Calculated properties

optPBE-vdW predicts that the Ga_Zn defect (3-fold site) in Sr-Pd-Zn compound Sr2PdZn5 (P21/m) (1 in every 20 substituted) has a mean density of states in a window of roughly ±0.4 eV centred on E_F of 0.477 states/eV per atom.

DFT-PBEsol predicts that Si substituting for C in BaNCOI (Pnma) (1 in 8) has a substitution energy of 0.54 eV.